The reaction SiH4(g) + Cl* → H* + SiH3Cl(g) (exchange with a surface group; the two bonds swap partners) at a surface Si atom on chlorine-terminated Si(001)-2×1 surface with one carbon atom just beneath the reaction site (2.36 nm² surface cell) was studied in r2SCAN+rVV10, where its length of the newly formed H-Si bond in the product equals 1.48 Å.

Within r2SCAN+rVV10, the reaction BH2* → BH* + H* (decomposition of an adsorbed fragment; the group's H moves to a surface Si atom that is three or more bonds from its site, and its B atom bonds to a surface Si atom that is two bonds from its site) at the two atoms of one dimer (Si-BH2 and Si-H) on otherwise clean Si(001)-2×1, strained by +3.0% in its plane (2.51 nm² cell) (remark: a bare dimer is flat rather than buckled in some state; its electronic state is in doubt; on this stretched face a flat dimer may be lower; the surface rearranged as it relaxed) is found to have a length of the newly formed H-Si bond in the product of 1.49 Å and a length of the newly formed B-Si bond in the product of 2.00 Å.

The reaction PH2* → PH* + H* (decomposition of an adsorbed fragment; the group's H moves to a surface Si atom that is two bonds from its site, and its P atom bonds to a surface Ge atom that is two bonds from its site) at the two atoms of one dimer (Si-PH2 and Si-H) on otherwise uncovered Si0.5Ge0.5(001)-2×1, commensurate with the silicon lattice at −2.0% strain (2.36 nm² surface cell) was studied in r2SCAN+rVV10 (remark: a state with two lone dangling bonds may have a lower, spin-polarized form; one random arrangement of the alloy; the reference surface relaxed to a lower form), where its length of the newly formed H-Si bond in the product equals 1.49 Å and its length of the newly formed P-Ge bond in the product equals 2.49 Å.